Calculated properties

1. ferroelectric LiNbO3 (R3c): DFT (PBEsol) lowest optical phonon at the zone centre (negative if imaginary) 148.9 cm⁻¹, mean lattice thermal conductivity at 300 K 4.152 W/(m K), lattice thermal conductivity across the c axis at 300 K 3.731 W/(m K), lattice thermal conductivity along the c axis at 300 K 4.993 W/(m K), mean lattice thermal conductivity at 300 K with a single isotope of each element 4.158 W/(m K) [expt.: thermal conductivity = 4.2 W/(m K) (trigonal, 298 K), thermal conductivity = 4.5 W/(m K) (single crystal, in the basal plane, 300 K), thermal conductivity = 4.4 W/(m K) (single crystal, along c, 300 K)]
2. Sc2Zn (Cmcm): SOGGA density of states within about 0.2 eV of the Fermi level 1.008 states/eV per atom
3. MgCdZn5Se7 (R3m): MACE-MPA-0 (machine-learned potential) (remark: without LO-TO splitting) highest zone-center phonon frequency 306 cm⁻¹
4. AlIn3PAs3 (Cm): r2SCAN meta-GGA formation energy -0.16 eV per atom
5. ordered Si0.3Ge0.7 (R3m), (0001) plane strained biaxially by +2%: DFT (PBEsol) volume 22.6 Å³ per atom
6. SrZn2Al2 (I4/mmm), using the LaZn2Al2 cell parameters: DFT-LDA calculated band gap 0.00 eV
7. ordered Ba0.5Sr0.5In (P4/mmm): DFT (PBEsol) lowest optical phonon at the zone centre (negative if imaginary) 68.79 cm⁻¹
8. Ta2MoGa (P4/mmm): PET-MAD-S 1.6 (machine-learned potential) (remark: without LO-TO splitting) highest zone-center phonon frequency 222 cm⁻¹